With r2SCAN, we obtain for Pd4BiAs [C2/c] an imaginary part of the interband dielectric function at 3 eV of 13 and an imaginary part of the interband dielectric function at 5 eV of 7.3.

Calculations on YMgZn3 [Cmcm] with r2SCAN yield an imaginary part of the interband dielectric function at 3 eV of 13 and an imaginary part of the interband dielectric function at 5 eV of 5.2.

Calculations on AgGa7La2 [P-4m2] with r2SCAN yield an imaginary part of the interband dielectric function at 3 eV of 17 and an imaginary part of the interband dielectric function at 5 eV of 7.1.

Calculations on AsAuTe [P-1] with r2SCAN+rVV10 yield an imaginary part of the interband dielectric function at 0.5 eV of 19, an imaginary part of the interband dielectric function at 0.75 eV of 13, an imaginary part of the interband dielectric function at 1 eV of 17, an imaginary part of the interband dielectric function at 1.25 eV of 22, an imaginary part of the interband dielectric function at 1.5 eV of 18 and an imaginary part of the interband dielectric function at 2 eV of 12.

With r2SCAN, we obtain for Y2Fe5C4 [Fmmm] an imaginary part of the interband dielectric function at 0.5 eV of 41, an imaginary part of the interband dielectric function at 0.75 eV of 32, an imaginary part of the interband dielectric function at 1 eV of 25, an imaginary part of the interband dielectric function at 1.25 eV of 22, an imaginary part of the interband dielectric function at 1.5 eV of 21 and an imaginary part of the interband dielectric function at 2 eV of 20.

Calculations on Ge2Ir2Tb [P4/nmm] with r2SCAN yield an imaginary part of the interband dielectric function at 0.5 eV of 41, an imaginary part of the interband dielectric function at 0.75 eV of 29, an imaginary part of the interband dielectric function at 1 eV of 39, an imaginary part of the interband dielectric function at 1.25 eV of 30, an imaginary part of the interband dielectric function at 1.5 eV of 22 and an imaginary part of the interband dielectric function at 2 eV of 16.

Calculations on Pt2RhTe6 [P-31m] with r2SCAN+rVV10 yield an imaginary part of the interband dielectric function at 3 eV of 13 and an imaginary part of the interband dielectric function at 5 eV of 6.2.

With r2SCAN, we obtain for Ta5Nb4Pd [P4/mmm] an imaginary part of the interband dielectric function at 3 eV of 16 and an imaginary part of the interband dielectric function at 5 eV of 18.

Calculations on Sr3AlV2O9 [P-3m1] with r2SCAN+U yield an imaginary part of the interband dielectric function at 3 eV of 5.4 and an imaginary part of the interband dielectric function at 5 eV of 3.4.

With r2SCAN, we obtain for Cu2InMg6 [Immm] an imaginary part of the interband dielectric function at 0.5 eV of 141, an imaginary part of the interband dielectric function at 0.75 eV of 128, an imaginary part of the interband dielectric function at 1 eV of 80, an imaginary part of the interband dielectric function at 1.25 eV of 46, an imaginary part of the interband dielectric function at 1.5 eV of 34 and an imaginary part of the interband dielectric function at 2 eV of 15.

With r2SCAN, we obtain for Au4CaLa3 [I4/mmm] an imaginary part of the interband dielectric function at 0.5 eV of 61, an imaginary part of the interband dielectric function at 0.75 eV of 37, an imaginary part of the interband dielectric function at 1 eV of 24, an imaginary part of the interband dielectric function at 1.25 eV of 15, an imaginary part of the interband dielectric function at 1.5 eV of 14 and an imaginary part of the interband dielectric function at 2 eV of 14.

Calculations on AgNSr2Zn [P2_1/m] with r2SCAN yield an imaginary part of the interband dielectric function at 3 eV of 5.9 and an imaginary part of the interband dielectric function at 5 eV of 3.6.